{"formula": "bare GaAs(110) surface with no adsorbates", "case": "band of the antisymmetric C-H stretch of CH3 bonded to N (the lower in wavenumber of 2 such; 2 modes per cell) at the reacting site after the step SiMe3(NMe2) → SiMe3* + NMe2*, slab model with a cell area of 1.4 nm²", "xc": "DFT (PBEsol)", "remark": "the product may have lower forms", "intensity-weighted harmonic frequency ΣI_iω_i/ΣI_i [cm^-1]": 2874}
{"formula": "initially bare tetragonal SrTiO3(001), TiO2-ended, after replacing 9.9 O per nm² by S", "case": "reaction O(surface) + 1/2 S2(g) → S(surface) + 1/2 O2(g), 1.21 nm² cell", "xc": "HSE06//r²SCAN+rVV10", "remark": "not checked against measurements; a rebuilt layer, which a real surface needn't reach", "mean energy of reaction for building up this coverage from zero [eV]": 1.68}
{"formula": "normal spinel MgAl2O4", "case": "substitutional Ta impurity at the Mg site (Ta_Mg)", "xc": "r²SCAN with HSE06 band edges", "remark": "an unsure finite-size correction", "E_ZPL (hole capture, initial charge +2) [eV]": 3.80, "structural relaxation energy after a defect of charge +2 captures a hole [eV]": 1.31, "average phonon energy ⟨ħω⟩ for hole trapping at a defect of charge +2 [meV]": 92, "lower bound on the Huang–Rhys factor S for hole capture in charge state +2": 14.2, "classical activation energy for non-radiative capture of a hole by the defect with charge +2 [eV]": 1.19, "emission bandwidth at 300 K for hole capture by a center of charge +2 [eV]": 0.84}
{"formula": "otherwise clean 1 ML Ge/Si(001)-(2×1)", "case": "reaction PHC(CH3)3* → PH* + H* + CH2C(CH3)2(g) (β-hydride elimination; the group's β H atom goes to a surface Ge atom that is two bonds from its site) at the two atoms of one dimer (Ge-PHC(CH3)3 and Ge-H), 2.36 nm² simulation cell", "xc": "r²SCAN+rVV10", "remark": "not checked against measurements", "activation barrier [eV]": 2.25, "reverse barrier height with respect to an intermediate [eV]": 1.35}